DFT results

According to DFT (PBEsol), neutral interstitial nitrogen in cubic columbium carbide (54-atom supercell) has a density of states N(E) averaged over approximately E_F ± 0.4 eV of 0.352 states/eV per atom.
According to r2SCAN meta-GGA, hafnium on the zirconium site in TiZrSi2 (Pmc21) (12.5% Hf doping) has a density of states N(E) averaged over approximately E_F ± 0.4 eV of 0.345 states/eV per atom.
According to rSCAN, silver on the nickel site in Ni3CoSi8 (Pm-3m) (1/6 substitution) has a density of states N(E) averaged over approximately E_F ± 0.4 eV of 0.228 states/eV per atom.
According to DFT-LDA, a neutral Al-on-Mg antisite (next to 4 Al, 2 In and 6 Mg) in Mg2AlIn (P2/m) (32-atom cell) has a density of states N(E) averaged over approximately E_F ± 0.4 eV of 0.397 states/eV per atom.
At the r2SCAN meta-GGA level, rock-salt titanium(IV) carbide (Fm-3m) shows a density of states N(E) averaged over approximately E_F ± 0.4 eV of 0.135 states/eV per atom.
At the rVV10 level, MoNbTe4 (P-6m2) shows a density of states N(E) averaged over approximately E_F ± 0.4 eV of 0.474 states/eV per atom.
According to r2SCAN meta-GGA, a neutral germanium-on-silicon antisite defect (site 3 of 3) in Ti3NbSi3Ge (Pm) (32-atom supercell) has a density of states N(E) averaged over approximately E_F ± 0.4 eV of 0.522 states/eV per atom.
At the DFT (PBEsol) level, phosphorus on the carbon site in Ag2Ba2CS (P-6m2) (1/4 substitution) (remark: doubtful) shows a density of states N(E) averaged over approximately E_F ± 0.4 eV of 0.282 states/eV per atom.
According to DFT-LDA, NbTa3S7Se (P3m1) (remark: doubtful) has a density of states N(E) averaged over approximately E_F ± 0.4 eV of 0.663 states/eV per atom.
According to r2SCAN+rVV10, B substituting for C (site 1 of 4) in Nb2CN (Pm) (25% B) has a density of states N(E) averaged over approximately E_F ± 0.4 eV of 0.327 states/eV per atom.
At the DFT (PBE) level, zinc on the copper site (site 3 of 3) in Sn4Cu3Pt (P2/m) (16.7% Zn doping) shows a density of states N(E) averaged over approximately E_F ± 0.4 eV of 0.391 states/eV per atom.
According to r2SCAN meta-GGA, Al4Ni3 (P-1) has a density of states N(E) averaged over approximately E_F ± 0.4 eV of 0.480 states/eV per atom.